With ωB97M-V/SMD//B3LYP-D4, we obtain for the reaction Si(OH)F₂-OSi(OH)₃ + HO₂⁻ (aq, Si-O cleavage, anion O-O bond kept, SiO₂ cluster model) (extra explicit waters: 3, etchant: 1 M, mechanism: associative) (remark: this method missed its lab check) an electronic energy of the reactant complex relative to the separated reactants of -121.9 kJ/mol, an electronic energy of the first transition state relative to the separated reactants (Si-O forms and H transfer) of -70.3 kJ/mol, an electronic energy of the first intermediate relative to the separated reactants (adduct) of -124.7 kJ/mol, an electronic energy of the second transition state relative to the separated reactants (Si-O forms) of -89.5 kJ/mol, an electronic energy of the second intermediate relative to the separated reactants (adduct) of -100.2 kJ/mol and an electronic energy of the third transition state relative to the separated reactants (3 H transfers) of -65.0 kJ/mol.

Calculations on aqueous-phase Si–O bond cleavage by H2O in a Si(CH₃)(OH)₂-OSiH₃ cluster model of low-k organosilicate glass (1 extra explicit H2O, pure water with no added etchant, direct, adduct-free) with ωB97M-V/SMD//B3LYP-D4 (remark: this method missed its lab check) yield an electronic energy of the reactant complex relative to the separated reactants of -36.1 kJ/mol, an electronic energy of the transition state relative to the separated reactants (Si-O forms, Si-O breaks and 2 H transfers) of 78.3 kJ/mol and an electronic energy of the product complex relative to the separated reactants of -16.3 kJ/mol.

Calculations on the aqueous cleavage of the Al-O bond of AlF2(H2O)-OAl(OH)2(H2O) (a cluster model of Al2O3) by OH⁻ (3 further explicit waters, etchant at 1 mol/L, hydrolysis) with ωB97M-V/SMD//B3LYP-D4 (remark: this method missed its lab check; includes the metal's uptake of water; the metal may hold too few waters; forms with a further bridge, which can be much lower, were left out) yield an electronic energy of the reactant complex relative to the separated reactants of -155.5 kJ/mol.

Calculations on hydrolytic cleavage of the tin–oxygen bond of the SnO model compound Sn(OH)-OSnOH by H2O in an aqueous medium (hydrolyzed in pure water, 3 more waters included explicitly) with ωB97M-V/SMD//B3LYP-D4 (remark: this method missed its lab check; includes the metal's uptake of water; the metal may hold too few waters; forms with a further bridge, which can be much lower, were left out) yield an electronic energy of the reactant complex relative to the separated reactants of -133.9 kJ/mol and an electronic energy of the product complex relative to the separated reactants of -106.5 kJ/mol.

Calculations on the aqueous cleavage of the Si-As bond of SiH2(OH)-AsH2 (a cluster model of arsenic-doped silicon) by water (helped by NH3) (3 further explicit waters, etchant at 1 mol/L, associative path) with ωB97M-V/SMD//B3LYP-D4 (remark: this method missed its lab check) yield an electronic energy of the reactant complex relative to the separated reactants of -42.0 kJ/mol, an electronic energy of the first transition state relative to the separated reactants (Si-O forms and H transfer) of -1.5 kJ/mol, an electronic energy of the first intermediate relative to the separated reactants (adduct) of -29.2 kJ/mol, an electronic energy of the second transition state relative to the separated reactants (Si-As breaks) of -29.4 kJ/mol, an electronic energy of the second intermediate relative to the separated reactants (with the bond broken and a new group on the center) of -58.0 kJ/mol and an electronic energy of the third transition state relative to the separated reactants (H transfer) of -32.4 kJ/mol.

With ωB97M-V/SMD//B3LYP-D4, we obtain for the reaction of the SiO₂ model cluster Si(OSiH₃)₂(OH)-OH with two molecules of HF in water that breaks the Si–O bond (explicit solvation by 3 extra waters, 1 molar etchant in preassociated form, associative channel) (remark: this method missed its lab check) an electronic energy of the reactant complex relative to the separated reactants of -36.4 kJ/mol, an electronic energy of the first transition state relative to the separated reactants (Si-F forms and H transfer) of -18.7 kJ/mol, an electronic energy of the first intermediate relative to the separated reactants (adduct) of -34.5 kJ/mol, an electronic energy of the second transition state relative to the separated reactants (H transfer) of -26.6 kJ/mol, an electronic energy of the second intermediate relative to the separated reactants (adduct) of -51.4 kJ/mol and an electronic energy of the third transition state relative to the separated reactants (Si-O breaks) of -37.4 kJ/mol.

With ωB97M-V/SMD//B3LYP-D4, we obtain for the aqueous cleavage of the Si-O bond of Si(OH)2-O in the ring Si(OH)2O(SiH2O) (a cluster model of strained SiO2) by two HF (3 further explicit waters, etchant at 1 mol/L, its parts already together, associative path) (remark: this method missed its lab check) an electronic energy of the reactant complex relative to the separated reactants of -41.6 kJ/mol, an electronic energy of the first transition state relative to the separated reactants (Si-F forms and 4 H transfers) of -23.3 kJ/mol, an electronic energy of the intermediate relative to the separated reactants (adduct) of -75.1 kJ/mol, an electronic energy of the second transition state relative to the separated reactants (Si-O breaks and 3 H transfers) of -65.3 kJ/mol and an electronic energy of the product complex relative to the separated reactants of -159.5 kJ/mol.

Calculations on aqueous-phase oxidation by H₂O₂ of the Si-H bond in silicon modeled as a Si(SiH₃)₃-H cluster (extra explicit H2O: 3, etchant: 1 mol/L, mechanism: one-step oxidation) with ωB97M-V/SMD//B3LYP-D4 (remark: this method missed its lab check) yield an electronic energy of the reactant complex relative to the separated reactants of -22.7 kJ/mol, an electronic energy of the transition state relative to the separated reactants (Si-O forms, H-O forms, Si-H breaks and O-O breaks) of 103.3 kJ/mol and an electronic energy of the product complex relative to the separated reactants of -434.1 kJ/mol.

With ωB97M-V/SMD//B3LYP-D4, we obtain for hydrolytic cleavage of the germanium–oxygen bond of the GeO model compound Ge(OH)-OGeOH by H2O in an aqueous medium (pure water, 3 explicit water molecules added, via the associative pathway) (remark: this method missed its lab check) an electronic energy of the reactant complex relative to the separated reactants of -27.7 kJ/mol, an electronic energy of the first intermediate relative to the separated reactants (adduct) of -58.8 kJ/mol, an electronic energy of the second transition state relative to the separated reactants (3 H transfers) of -22.5 kJ/mol, an electronic energy of the second intermediate relative to the separated reactants (adduct) of -54.0 kJ/mol, an electronic energy of the third transition state relative to the separated reactants (Ge-O forms and Ge-O breaks) of -33.7 kJ/mol and an electronic energy of the product complex relative to the separated reactants of -54.7 kJ/mol.

With ωB97M-V/SMD//B3LYP-D4, we obtain for the aqueous oxidation of the Si-H bond of Si(CH3)3-H (a cluster model of hydrogen-rich SiC or SiCO) by H2O2 (extra explicit H2O: 3, etchant: 1 mol/L, mechanism: one-step oxidation) (remark: this method missed its lab check) an electronic energy of the reactant complex relative to the separated reactants of -18.2 kJ/mol and an electronic energy of the product complex relative to the separated reactants of -472.1 kJ/mol.

With ωB97M-V/SMD//B3LYP-D4, we obtain for the aqueous cleavage of the B-O bond of B(OH)2-OSi(OH)3 (a cluster model of borosilicate glass) by HF2⁻ (4 further explicit waters, etchant at 1 mol/L, associative path) (remark: this method missed its lab check) an electronic energy of the reactant complex relative to the separated reactants of -59.9 kJ/mol, an electronic energy of the first transition state relative to the separated reactants (B-F forms and H transfer) of -37.8 kJ/mol, an electronic energy of the intermediate relative to the separated reactants (adduct) of -68.2 kJ/mol, an electronic energy of the second transition state relative to the separated reactants (B-O breaks and H transfer) of -39.6 kJ/mol and an electronic energy of the product complex relative to the separated reactants of -55.3 kJ/mol.

With ωB97M-V/SMD//B3LYP-D4, we obtain for the reaction of H₃PO₄ with Al(OH)₂(H₂O)–AsH₂ (model compound for AlAs) that cleaves the Al–As linkage in aqueous solution (with 3 extra explicit water molecules and 1 M etchant, route where the new group first attaches to the metal) (remark: this method missed its lab check; includes the metal's uptake of water; the metal may hold too few waters) an electronic energy of the reactant complex relative to the separated reactants of -99.5 kJ/mol, an electronic energy of the first transition state relative to the separated reactants (Al-O forms) of -53.7 kJ/mol, an electronic energy of the first intermediate relative to the separated reactants (with the bond whole and a new group other than water on the metal) of -84.0 kJ/mol, an electronic energy of the second transition state relative to the separated reactants (2 H transfers) of -65.7 kJ/mol, an electronic energy of the second intermediate relative to the separated reactants (with the bond whole and a new group other than water on the metal) of -132.7 kJ/mol and an electronic energy of the third transition state relative to the separated reactants (H transfer) of -71.2 kJ/mol.

With ωB97M-V/SMD//B3LYP-D4, we obtain for the aqueous cleavage of the Si-O bond of Si-OH at a bridgehead of the cage Si(OSiH2O)3SiH (a cluster model of SiO2) by acid hydrolysis with H3O⁺ (3 further explicit waters, etchant at 1 mol/L, associative path) (remark: this method missed its lab check; probably too high, as the hydronium must stay beside the bond) an electronic energy of the reactant complex relative to the separated reactants of -37.0 kJ/mol, an electronic energy of the first transition state relative to the separated reactants (Si-O forms and H transfer) of 11.5 kJ/mol, an electronic energy of the intermediate relative to the separated reactants (adduct) of 9.6 kJ/mol, an electronic energy of the second transition state relative to the separated reactants (Si-O breaks and H transfer) of 11.8 kJ/mol and an electronic energy of the product complex relative to the separated reactants of -34.3 kJ/mol.

Calculations on the aqueous cleavage of the Ga-O bond of Ga(OH)2(H2O)-OSn(OH)3 (a cluster model of an oxide of In, Ga, Zn or Sn, such as IGZO or ITO) by HF with H3O⁺ (pathway with the new ligand coordinating to the metal first, 3 additional explicit waters, preformed etchant complex at 1 mol/L) with ωB97M-V/SMD//B3LYP-D4 (remark: this method missed its lab check; includes the metal's uptake of water; the metal may hold too few waters; forms with a further bridge, which can be much lower, were left out) yield an electronic energy of the reactant complex relative to the separated reactants of -195.9 kJ/mol, an electronic energy of the first transition state relative to the separated reactants (Ga-F forms and 2 H transfers) of -154.9 kJ/mol, an electronic energy of the intermediate relative to the separated reactants (with the bond whole and a new group other than water on the metal) of -230.7 kJ/mol, an electronic energy of the second transition state relative to the separated reactants (Ga-O breaks and H transfer) of -175.5 kJ/mol and an electronic energy of the product complex relative to the separated reactants of -191.5 kJ/mol.

With ωB97M-V/SMD//B3LYP-D4, we obtain for Ta-O bond breaking by HF₂⁻(aq) in Ta₂O₅ modeled as a TaO(OH)₂-OTaO(OH)₂ cluster (with 6 extra explicit water molecules and 1 M etchant, route where the new group first attaches to the metal) (remark: this method missed its lab check; includes the metal's uptake of water; the metal may hold too few waters; forms with a further bridge, which can be much lower, were left out) an electronic energy of the reactant complex relative to the separated reactants of -189.3 kJ/mol, an electronic energy of the first transition state relative to the separated reactants (Ta-F forms) of -147.9 kJ/mol, an electronic energy of the first intermediate relative to the separated reactants (with the bond whole and a new group other than water on the metal) of -208.3 kJ/mol, an electronic energy of the second transition state relative to the separated reactants (Ta-F forms and 2 H transfers) of -166.3 kJ/mol, an electronic energy of the second intermediate relative to the separated reactants (with the bond whole and a new group other than water on the metal) of -244.5 kJ/mol and an electronic energy of the third transition state relative to the separated reactants (H transfer) of -203.2 kJ/mol.

Calculations on the reaction of HCl with ScCl₂(H₂O)–NHSc(OH)₂(H₂O) (model compound for ScN) that cleaves the Sc–N linkage in aqueous solution (pathway with the new ligand coordinating to the metal first, 3 additional explicit waters, preformed etchant complex at 1 mol/L) with ωB97M-V/SMD//B3LYP-D4 (remark: this method missed its lab check; includes the metal's uptake of water; the metal may hold too few waters; forms with a further bridge, which can be much lower, were left out) yield an electronic energy of the reactant complex relative to the separated reactants of -207.4 kJ/mol, an electronic energy of the first transition state relative to the separated reactants (Sc-Cl forms) of -182.0 kJ/mol, an electronic energy of the intermediate relative to the separated reactants (with the bond whole and a new group other than water on the metal) of -217.9 kJ/mol, an electronic energy of the second transition state relative to the separated reactants (Sc-N breaks and H transfer) of -139.6 kJ/mol and an electronic energy of the product complex relative to the separated reactants of -250.6 kJ/mol.

With ωB97M-V/SMD//B3LYP-D4, we obtain for the In(OH)₂(H₂O)-AsH₂ + H₂O₂ reaction in water (In–As bond oxidation, cluster model of InAs) (multistep oxidation in 1 M etchant with 2 extra explicit solvent waters) (remark: this method missed its lab check; includes the metal's uptake of water; the metal may hold too few waters) an electronic energy of the reactant complex relative to the separated reactants of -74.9 kJ/mol, an electronic energy of the first transition state relative to the separated reactants (In-O forms and H transfer) of -27.3 kJ/mol, an electronic energy of the intermediate relative to the separated reactants (with the bond whole and a new group other than water on the metal) of -72.4 kJ/mol and an electronic energy of the product complex relative to the separated reactants of -331.0 kJ/mol.

With ωB97M-V/SMD//B3LYP-D4, we obtain for the aqueous cleavage of the Si-O bond of Si(OH)3-OH by water (helped by F⁻) (extra explicit waters: 3, etchant: 1 M, mechanism: associative) (remark: this method missed its lab check) an electronic energy of the reactant complex relative to the separated reactants of -61.1 kJ/mol, an electronic energy of the first transition state relative to the separated reactants (Si-O forms and 2 H transfers) of 16.8 kJ/mol, an electronic energy of the first intermediate relative to the separated reactants (adduct) of -14.6 kJ/mol, an electronic energy of the second transition state relative to the separated reactants (2 H transfers) of 10.8 kJ/mol, an electronic energy of the second intermediate relative to the separated reactants (adduct) of -15.7 kJ/mol and an electronic energy of the third transition state relative to the separated reactants (Si-O breaks) of -13.8 kJ/mol.

With ωB97M-V/SMD//B3LYP-D4, we obtain for the aqueous cleavage of the Si-O bond of Si(OSiH3)2F-OSiH3 (a cluster model of SiO2) by water (helped by acetic acid) (3 further explicit waters, etchant at 1 mol/L, associative path) (remark: this method missed its lab check) an electronic energy of the reactant complex relative to the separated reactants of -35.8 kJ/mol, an electronic energy of the first transition state relative to the separated reactants (Si-O forms) of -23.9 kJ/mol, an electronic energy of the intermediate relative to the separated reactants (adduct) of -35.6 kJ/mol, an electronic energy of the second transition state relative to the separated reactants (Si-O breaks and 2 H transfers) of 1.7 kJ/mol and an electronic energy of the product complex relative to the separated reactants of -32.7 kJ/mol.

Calculations on the aqueous cleavage of the Si-O bond of SiF3-OGa(OH)2(H2O) (a cluster model of a silicate of Ga) by HF with H3O⁺ (3 further explicit waters, etchant at 1 mol/L, its parts already together, associative path) with ωB97M-V/SMD//B3LYP-D4 (remark: this method missed its lab check; includes the metal's uptake of water; the metal may hold too few waters; forms with a further bridge, which can be much lower, were left out) yield an electronic energy of the reactant complex relative to the separated reactants of -140.7 kJ/mol, an electronic energy of the first transition state relative to the separated reactants (Si-F forms) of -123.5 kJ/mol, an electronic energy of the first intermediate relative to the separated reactants (adduct) of -149.7 kJ/mol, an electronic energy of the second transition state relative to the separated reactants (2 H transfers) of -109.6 kJ/mol, an electronic energy of the second intermediate relative to the separated reactants (adduct) of -138.2 kJ/mol and an electronic energy of the third transition state relative to the separated reactants (Si-O forms and H transfer) of -123.6 kJ/mol.

With ωB97M-V/SMD//B3LYP-D4, we obtain for the aqueous cleavage of the Si-O bond of Si(CH=CH2)(CH3)2-OSiH3 (a cluster model of a silylated oxide or low-k film) by HF (extra explicit waters: 3, etchant: 1 M, mechanism: associative) (remark: this method missed its lab check) an electronic energy of the reactant complex relative to the separated reactants of -27.4 kJ/mol, an electronic energy of the first transition state relative to the separated reactants (Si-F forms and 2 H transfers) of 39.0 kJ/mol, an electronic energy of the intermediate relative to the separated reactants (adduct) of 34.5 kJ/mol, an electronic energy of the second transition state relative to the separated reactants (Si-O breaks and 2 H transfers) of 35.1 kJ/mol and an electronic energy of the product complex relative to the separated reactants of -37.1 kJ/mol.

With ωB97M-V/SMD//B3LYP-D4, we obtain for acid hydrolysis of the Si–N bond in the silicon nitride cluster model Si(OH)₃-NHSiH₃ by H₃O⁺ in aqueous solution (extra explicit waters: 4, etchant: 1 M, mechanism: associative) (remark: this method missed its lab check) an electronic energy of the reactant complex relative to the separated reactants of -49.6 kJ/mol, an electronic energy of the first transition state relative to the separated reactants (Si-O forms) of -44.2 kJ/mol, an electronic energy of the first intermediate relative to the separated reactants (adduct) of -60.1 kJ/mol, an electronic energy of the second transition state relative to the separated reactants (H transfer) of -45.7 kJ/mol, an electronic energy of the second intermediate relative to the separated reactants (adduct) of -51.1 kJ/mol and an electronic energy of the third transition state relative to the separated reactants (Si-N breaks) of -42.0 kJ/mol.

Calculations on Ge-Ge bond oxidation by HO₂⁻ in water (Ge cluster model GeH₂(GeH₃)-GeH₃) (with 1 more explicit water and 1 M etchant, oxidation in one step) with ωB97M-V/SMD//B3LYP-D4 (remark: this method missed its lab check; with so few waters the separated reactants lie too high, so the etchant seems too reactive) yield an electronic energy of the reactant complex relative to the separated reactants of -19.0 kJ/mol, an electronic energy of the transition state relative to the separated reactants (2 Ge-O bonds form, Ge-Ge breaks and O-O breaks) of 65.1 kJ/mol and an electronic energy of the product complex relative to the separated reactants of -370.3 kJ/mol.

With ωB97M-V/SMD//B3LYP-D4, we obtain for aqueous F⁻ attack on cluster-modeled low-k organosilicate (Si(CH₃)₂(OH)-OSi(OH)₃) with Si-O bond rupture (extra explicit waters: 3, etchant: 1 M, mechanism: associative) (remark: this method missed its lab check) an electronic energy of the reactant complex relative to the separated reactants of -76.1 kJ/mol, an electronic energy of the intermediate relative to the separated reactants (adduct) of -31.8 kJ/mol, an electronic energy of the second transition state relative to the separated reactants (Si-O breaks) of -16.2 kJ/mol and an electronic energy of the product complex relative to the separated reactants of -44.7 kJ/mol.

With ωB97M-V/SMD//B3LYP-D4, we obtain for the aqueous cleavage of the Si-O bond of Si(CH3)2(OH)-OH (a cluster model of a low-k organosilicate) by water (3 further explicit waters, in pure water, associative path) (remark: this method missed its lab check) an electronic energy of the reactant complex relative to the separated reactants of -36.3 kJ/mol, an electronic energy of the first transition state relative to the separated reactants (Si-O forms and 3 H transfers) of 85.2 kJ/mol, an electronic energy of the first intermediate relative to the separated reactants (adduct) of 68.3 kJ/mol, an electronic energy of the second transition state relative to the separated reactants (H transfer) of 83.1 kJ/mol, an electronic energy of the second intermediate relative to the separated reactants (adduct) of 74.6 kJ/mol and an electronic energy of the third transition state relative to the separated reactants (H transfer) of 83.0 kJ/mol.

With ωB97M-V/SMD//B3LYP-D4, we obtain for the reaction of HF with In(OH)₂(H₂O)–PH₂ (model compound for InP) that cleaves the In–P linkage in aqueous solution (with 2 extra explicit water molecules and 1 M etchant, route where the new group first attaches to the metal) (remark: this method missed its lab check; includes the metal's uptake of water; the metal may hold too few waters) an electronic energy of the reactant complex relative to the separated reactants of -80.7 kJ/mol, an electronic energy of the first transition state relative to the separated reactants (H transfer) of 10.2 kJ/mol, an electronic energy of the first intermediate relative to the separated reactants (with the bond whole and no new group other than water on the metal) of -42.0 kJ/mol, an electronic energy of the second transition state relative to the separated reactants (In-F forms and In-O breaks) of -12.9 kJ/mol, an electronic energy of the second intermediate relative to the separated reactants (with the bond whole and a new group other than water on the metal) of -51.5 kJ/mol and an electronic energy of the third transition state relative to the separated reactants (In-P breaks) of -45.8 kJ/mol.

With ωB97M-V/SMD//B3LYP-D4, we obtain for the aqueous cleavage of the Ti-N bond of Ti(OH)3-NH2 (a cluster model of the oxidised surface of a nitride of Ti) by HF2⁻ (3 further explicit waters, etchant at 1 mol/L, a path on which the metal first binds the new group) (remark: this method missed its lab check; includes the metal's uptake of water; the metal may hold too few waters) an electronic energy of the reactant complex relative to the separated reactants of -89.7 kJ/mol.

Calculations on the aqueous cleavage of the Si-Si bond of SiH(OSiH3)(SiH3)-SiH3 (a cluster model of silicon's native oxide) by F⁻ with NH4⁺ (explicit solvation by 3 extra waters, 1 molar etchant in preassociated form, associative channel) with ωB97M-V/SMD//B3LYP-D4 (remark: this method missed its lab check) yield an electronic energy of the reactant complex relative to the separated reactants of -41.8 kJ/mol, an electronic energy of the first intermediate relative to the separated reactants (adduct) of -41.6 kJ/mol, an electronic energy of the second intermediate relative to the separated reactants (with the bond broken and a new group on the center) of -0.9 kJ/mol, an electronic energy of the third transition state relative to the separated reactants (2 H transfers) of 29.6 kJ/mol and an electronic energy of the product complex relative to the separated reactants of -135.1 kJ/mol.

Calculations on the aqueous cleavage of the Si-Si bond of SiH(OH)-Si on an edge of a ten-atom cage cut from silicon and capped with H, as on a (100) face (a cluster model of silicon) by water (helped by H3PO4) (3 further explicit waters, etchant at 1 mol/L, associative path) with ωB97M-V/SMD//B3LYP-D4 (remark: this method missed its lab check) yield an electronic energy of the reactant complex relative to the separated reactants of -55.1 kJ/mol, an electronic energy of the first transition state relative to the separated reactants (Si-O forms and 2 H transfers) of 25.0 kJ/mol, an electronic energy of the first intermediate relative to the separated reactants (adduct) of 22.7 kJ/mol, an electronic energy of the second transition state relative to the separated reactants (Si-Si breaks) of 30.5 kJ/mol, an electronic energy of the second intermediate relative to the separated reactants (with the bond broken and a new group on the center) of 23.6 kJ/mol and an electronic energy of the third transition state relative to the separated reactants (2 H transfers) of 35.8 kJ/mol.

Calculations on Si–C bond cleavage in the low-k organosilicate cluster model Si(OSiH₃)₂(OH)–CH₃ by F⁻ with NH₄⁺ in aqueous solution (adduct-free direct pathway, 1 M etchant as a preformed complex, 3 added explicit waters) with ωB97M-V/SMD//B3LYP-D4 (remark: this method missed its lab check) yield an electronic energy of the reactant complex relative to the separated reactants of -48.2 kJ/mol, an electronic energy of the transition state relative to the separated reactants (Si-F forms, Si-C breaks and H transfer) of 125.1 kJ/mol and an electronic energy of the product complex relative to the separated reactants of -123.4 kJ/mol.

Calculations on the aqueous cleavage of the Si-O bond of Si(OH)2-O in the ring Si(OH)2O(SiH2O)3 (a cluster model of SiO2) by HF2⁻ with NH4⁺ (3 further explicit waters, etchant at 1 mol/L, its parts already together, associative path) with ωB97M-V/SMD//B3LYP-D4 (remark: this method missed its lab check) yield an electronic energy of the reactant complex relative to the separated reactants of -47.8 kJ/mol, an electronic energy of the first transition state relative to the separated reactants (Si-F forms and H transfer) of -31.6 kJ/mol, an electronic energy of the first intermediate relative to the separated reactants (adduct) of -47.9 kJ/mol, an electronic energy of the second transition state relative to the separated reactants (H transfer) of -37.4 kJ/mol, an electronic energy of the second intermediate relative to the separated reactants (adduct) of -36.5 kJ/mol and an electronic energy of the third transition state relative to the separated reactants (Si-O breaks) of -35.1 kJ/mol.

Calculations on Si–N bond cleavage in Si(OH)₃-N(CH₃)SiH₃ (a cluster model of SiCN) by F⁻ in aqueous solution (extra explicit waters: 3, etchant: 1 M, mechanism: associative) with ωB97M-V/SMD//B3LYP-D4 (remark: this method missed its lab check) yield an electronic energy of the reactant complex relative to the separated reactants of -61.3 kJ/mol, an electronic energy of the first transition state relative to the separated reactants (Si-F forms) of -33.4 kJ/mol, an electronic energy of the first intermediate relative to the separated reactants (adduct) of -56.0 kJ/mol, an electronic energy of the second transition state relative to the separated reactants (H transfer) of -16.7 kJ/mol, an electronic energy of the second intermediate relative to the separated reactants (adduct) of -34.7 kJ/mol and an electronic energy of the third transition state relative to the separated reactants (H transfer) of -25.2 kJ/mol.